We ran hybrid DFT (HSE06) on B on Mo's site in alpha-MoO3 in Pnma (with the pure elements as reservoirs) (remark: a hybrid suits this metal reservoir poorly; not checked against measurements) and found that its E_form at the VBM (q = -3) is 12.17 eV.

When Nb on Hf's site next to interstitial F in monoclinic HfO2 in P21/c (charge +1, spin 1/2, about C1 symmetry, nucleus: Hf with 7 O at 2.06 to 2.22 Å, 2.18 Å from the atom with the most spin) is calculated with hybrid DFT (HSE06) (remark: the isotropic part lacks core polarization), the smallest-magnitude principal value of the ¹⁷⁷Hf hyperfine tensor is -15.4 MHz, the intermediate-magnitude principal value of the ¹⁷⁷Hf hyperfine tensor is -16.5 MHz and the ¹⁷⁷Hf principal hyperfine coupling constant (largest in magnitude) is -18.1 MHz.

When an N atom (in C2H6N; bonded to 2 C, and to 2 Cu of the surface) of the adsorbed product of the step Ta(NMe2)5 → Ta(NMe2)4* + NMe2* on clean Cu(111) surface (surface concentration Γ = 1.14 nm⁻²) is calculated with r2SCAN ΔSCF on r2SCAN+rVV10 geometries (remark: its lab check passed, but had no case like this; the product may have lower forms; the hole is probably overscreened in this small cell), the binding energy of the N 1s photoemission line (zero at the Fermi level, calibrated using one measured line) is 397.85 eV.

When Cr diffusion via vacancies in diniobium nitride in P-31m (occupying the Nb lattice site, associated with a missing Nb atom) is calculated with RPBE on r2SCAN geometries, the magnetic moment of Cr in the lowest-energy state is 1.80 μ_B.

When an orthorhombic (Pca2_1) HfO2(111) ferroelectric capacitor with Ru(0001) electrodes at zero bias (6 cation planes thick, hcp Ru strained to fit the film, abrupt single-domain model, polarization counted from cubic fluorite, with 1/2 O removed and 1/2 F added for each outermost cation at its top interface, polarized away from the top interface) is calculated with PBEsol on r2SCAN+rVV10 geometries (remark: the same calculation in HSE06 missed its lab check), the n-type Schottky barrier with polarisation pointing away from the interface is 1.60 eV, the Schottky barrier for electrons ΦBn (P toward the contact) is 2.04 eV, the hole barrier height for polarization directed away from the interface is 2.77 eV and the hole barrier height for polarization directed toward the interface is 2.33 eV.

We ran ωB97X-D3(BJ) on the transition state for the gas-phase ligand-exchange reaction WH(O)F3 + BH3 → WH2(O)F2 + BH2F (singlet channel, step 2 out of 2) and found that its length of the W–F bond that is cleaved in the reaction is 2.67 Å, its Mayer bond order for the tungsten–fluorine bond that undergoes cleavage in the reaction is 0.08, its length of the B–H bond that is cleaved in the reaction is 2.77 Å, its Mayer bond order for the boron–hydrogen bond that undergoes cleavage in the reaction is 0.00, its r(W–H) for the bond made in the reaction is 1.70 Å and its W-H Mayer bond order (bond formed by the reaction) is 0.95.

When C diffusion along the coincidence interface of Mo(110) with Ta-terminated WC-type TaN(0001) (matched at 15:14 surface cells, rotated by 0.4°, TaN strained by 1.4% and -0.7%) is calculated with DFT-PBEsol (remark: the same calculation in r2SCAN missed its lab check; an idealized interface), the energy barrier for interstitial carbon migration parallel to [-111] is 2.93 eV and the energy barrier for interstitial carbon migration parallel to [1-12] is 2.93 eV.

When the band of the symmetric Mo-C stretch of CH2 bonded to C and three Mo (mixed with the skeletal bend at CH2 bonded to C and three Mo; skeletal bend at Mo bonded to C and 10 Mo; one mode per cell) at the reacting site after the step ZnEt2 → ZnEt* + Et* on clean Mo(110) surface (lateral cell size 1.1 nm²) is calculated with rev-vdW-DF2 (remark: such values missed their lab check in r2SCAN+rVV10; the product may have lower forms), the harmonic vibrational wavenumber ν̃ is 432 1/cm.

When the (C_O + Ca_Al) complex in alpha-alumina in R-3c (ground-state structure at each charge state q) is calculated with hybrid DFT (HSE06) (remark: not checked against measurements), the lowest principal value of the elastic dipole tensor for q = +1, EF = E_VBM (positive = expansive) is 20.5 eV, the second-largest principal value of the elastic dipole tensor Pij at q = +1 with the Fermi level at the valence band edge (positive sign for expansion) is 25.5 eV and the maximum principal elastic dipole, charge +1, EF − E_VBM = 0 (positive for expansion) is 41.8 eV.

When Rh (fcc) sigma-7 (321)[-111] symmetric tilt grain boundary with Ta solute (Rh substitutional site, 1.4 Å off the boundary plane, 1 solute/0.81 nm²) is calculated with DFT (r2SCAN) (remark: this method missed its lab check), the solute binding energy relative to a substitutional site in bulk Rh, negative if bound is 0.32 eV.

We ran HSE06 on r2SCAN+rVV10 geometries on Zr-doped PbTiO3 perovskite (2 Zr replacing Ti per 8 f.u.) (1 SQS cell, stress = 0) (remark: not checked against measurements; functionals give different forms of the perovskite cell) and found that its energy of formation from the perovskites, 0.75 PbTiO3 + 0.25 PbZrO3 is 16.0 meV per formula unit.

When a Re_i center in molybdenum phosphide in P-6m2 is calculated with RPBE on r2SCAN geometries (remark: not checked against measurements), the E_sol(Re) vs. bulk Re is 7.15 eV.

We ran DFT (r2SCAN) on the (Cl_C + P_C) complex in 4H-silicon carbide (4H polytype, charge 0, on the C site with 4 Si at 1.88 to 1.90 Å and the C site with 4 Si at 1.89 Å, atom: Cl with 4 Si at 2.18 to 2.70 Å, part of the defect) and found that its QTAIM atomic charge of Cl in the ground state is -0.88 e.

When the (C_Si + V_O) complex in α-quartz silica in P3_221 (spin magnetic moments of 0 and 1 μB in charge states 0 and -1, respectively, metastable in charge state 0) is calculated with hybrid DFT (HSE06) (remark: it has rearranged away from the named sites; such energies were too low in their lab check), the vertical emission energy for recombination of a conduction band electron with the defect in charge state 0 is 0.95 eV, the Franck-Condon photoionization energy for electron release from charge -1 is 4.20 eV, the classical (Franck-Condon) emission energy for radiative hole capture at charge -1 is 3.62 eV and the vertical photoionization energy for hole emission from charge state 0 is 6.87 eV.

When the splitting of the silicon model compound SiF3-SiH(SiH3)2 at the Si-Si bond by the F⁻ anion in water (associative pathway, 3 additional explicit waters, etchant concentration 1 mol/L) is calculated with LC-ωPBE-D3(BJ)/SMD//B3LYP-D4 (remark: this method missed its lab check), the ΔG‡ at 25 °C (maximum rise in G from the reactants or any prior minimum) is 74.7 kJ/mol and the common logarithm of the transition-state theory (TST) rate per bond per second in 1 molar etchant at 25 °C is -0.3.

When an ordered monolayer of the silanetriol C12H28O3Si (O-H* + R-Si(OH)3 → O-Si(OH)2R* + H2O, R = dodecyl) on Si(111), with one OH on each top Si atom (packing density 3.91 molecules/nm², 2 per supercell) is calculated with rev-vdW-DF2 (remark: this kind of calculation missed its lab check; such tilts were far too large; the silanes aren't cross-linked), the mean tilt angle θ of the tails relative to the surface normal is 47.5 deg.